gaseous InMe(acac), name: (acetylacetonato)(methyl)indium; G0W0@ωB97X-D3(BJ)//ωB97X-D3(BJ) (remark: not checked against measurements); E_B of occupied level 19 (numbered from the HOMO, degenerate levels grouped) 19.3 eV; E_B of occupied level 20 (numbered from the HOMO, degenerate levels grouped) 21.4 eV; E_B of occupied level 21 (numbered from the HOMO, degenerate levels grouped) 22.7 eV; E_B of occupied level 22 (numbered from the HOMO, degenerate levels grouped) 23.6 eV; E_B of occupied level 23 (numbered from the HOMO, degenerate levels grouped) 23.7 eV; E_B of occupied level 24 (numbered from the HOMO, degenerate levels grouped) 24.2 eV
c-BN, C in an interstitial position (C_i), charge state -1, 1 unpaired electron, free-carrier scattering neglected, defect concentration 1 × 10²⁰ cm⁻³; HSE06 (partly with r2SCAN force constants) + T-matrix and Boltzmann transport (remark: the same calculation in r2SCAN missed its lab check on dopants that give free carriers; the defect's scattering is probably a little low; leaves out scattering by the defect's spin or reorientation; from a small supercell, whose images affect the defect strongly); lattice thermal conductivity (LTC) at T = 200 K 771 W/m-K; lattice thermal conductivity (LTC) at T = 400 K 341 W/m-K; lattice thermal conductivity (LTC) at T = 600 K 279 W/m-K
reaction [Mg(C4H5O6)(H2O)5]⁺(aq) ⇌ [Mg(C4H4O6)(H2O)5](aq) + H⁺(aq), ligand, in any protonation state: L-tartrate; r2SCAN-D4/SMD//B3LYP-D4 with 12 explicit outer waters (remark: the same calculation in ωB97M-V/SMD missed its lab check; the method's mean absolute error on like measurements is 2.6 log units); −log K_a at 25 °C -2.4
low-density a-SiO2, one NO molecule, lowest-energy interstitial site of one cell, centre 3.03 Å from the nearest pristine host atom, shortest contact with the host N···O 2.90 Å, static configuration; r2SCAN+rVV10 (remark: the glass is a bond-switching model; the search can miss sites where the gas takes an electron or reacts); net charge of the molecule from Bader analysis -0.01 e; guest-to-free-molecule spin moment ratio 0.99; bond distance within the molecule 1.165 Å; max. glass-atom displacement 0.06 Å; strain energy stored in the glass 0.00 eV
amorphous In-Zn oxide (In:Zn = 1:5), O atom (bonded to 4 Zn; 3.15 Å from the defect) at an O vacancy holding two H (charge +2; as one H on metal and a hydroxyl; the missing O was bonded to 2 In and 2 Zn; nearest metals Zn at 1.9 Å, Zn at 1.9 Å, In at 2.6 Å, In at 2.9 Å and Zn at 3.3 Å); HSE06 on r2SCAN geometries (remark: such values missed their lab check; a learned potential made the glass; the sign means little, as η is near 1); C_Q(¹⁷O) 2.32 MHz
cassiterite (O2Sn), Sn-site Ga (Ga_Sn), spin magnetic moments of 2 and 1 μB in charge states +1 and 0, respectively, metastable in charge state 0; HISS (remark: such barriers missed their lab check, and real ones can be far lower); classical electron-capture energy barrier from the crossing of the configuration-coordinate curves, initial charge +1 0.38 eV; activation barrier for capture of an electron at charge +1, Marcus model 0.38 eV; classical hole trapping barrier from configuration-coordinate potential energy curves, defect charge 0 before capture 0.02 eV; Marcus barrier for hole capture in charge state 0 0.02 eV
bare, unpassivated (10-10) AlN, surface Al atom (bonded to H and 3 N; 0.1 Å above the adsorbate-free surface's top heavy atom; one of 2 alike) beside reacted trisilylamine (split into H7NSi3 (on N) and 2 × H (on Al)), adsorption density 1.08 nm⁻²; r2SCAN+rVV10 (remark: other products may be lower); Al–H bond length 1.60 Å; Al-N bond length (min) 1.88 Å; distance from Al to its farthest bonded N neighbor 1.99 Å
single Mn atom adsorbed at a close-packed step of Ir(100); GGA-PBEsol (remark: the same calculation in r2SCAN+rVV10 missed its lab check on barriers); energy barrier for adatom hops across the upper terrace 0.820 eV; E_d for hopping along the lower side of the step edge 0.649 eV; E_a for step descent by hopping (initial state at the upper step edge) 1.170 eV; saddle-point energy for hopping down the step relative to the terrace-diffusion saddle point 0.388 eV
corundum (Al2O3), complex of Al-site La and Al-site La (La_Al–La_Al), charge 0, atom: Al with 6 O at 1.83 to 2.12 Å, 4.7 Å from the defect; HSE06 ΔSCF on r2SCAN geometries (remark: such values missed their lab check, which had only other elements); Al 2p binding energy shift with respect to the pristine bulk 0.28 eV
o-HfO2 [#29], complex of Hf-site Ti and Hf-site Si (Ti_Hf–Si_Hf), charge -3, spin 3/2, about C1 symmetry, nucleus: Hf with 7 O at 2.09 to 2.19 Å, 3.91 Å from the atom with the most spin; HSE (remark: hardly checked against measurements for such a metal; a state with opposed spins is lower; the ground state is unsure; the electron may be partly the host's own; the isotropic part lacks core polarization); smallest-magnitude principal value of the ¹⁷⁷Hf hyperfine tensor 3.38 MHz; principal component of A(¹⁷⁷Hf) with the second-largest magnitude 3.66 MHz; hafnium-177 hyperfine interaction tensor eigenvalue farthest from zero 4.08 MHz
H-covered AlN(000-1), neutral As atom on N's site, three-quarter H coverage of the outermost atoms, 1.00 nm² cell; HSE06-D3(BJ)//r2SCAN+rVV10 (remark: includes a rearrangement of the surface; its k-points omit Γ, so the gap may be too wide); calculated gap of the thin slab with its surface states (with As in the third atomic layer) 3.37 eV; highest occupied level of the slab (with As in the third atomic layer, relative to vacuum) -4.16 eV; lowest unoccupied level of the slab (with As in the third atomic layer, relative to vacuum) -0.79 eV; calculated gap of the thin slab with its surface states (with As in the fifth atomic layer) 2.97 eV; highest occupied level of the slab (with As in the fifth atomic layer, relative to vacuum) -3.70 eV; lowest unoccupied level of the slab (with As in the fifth atomic layer, relative to vacuum) -0.72 eV
AlH(CH3) adsorbed on Al-terminated RuAl(100) precovered with 5.6 Cl per nm², simulation cell of 1.07 nm² in the surface plane; RPBE//rev-vdW-DF2 (remark: the same calculation in rev-vdW-DF2 missed its lab check on clean surfaces; the search may have missed a lower arrangement of the layer); E_f relative to Al(s) and CH4(g) -0.07 eV; adsorption energy difference from the bare surface (positive if weaker) -0.61 eV